r2SCAN gives CeYPaO6 (space group P3m1) a net magnetic moment μ of 0.00 μ_B/atom.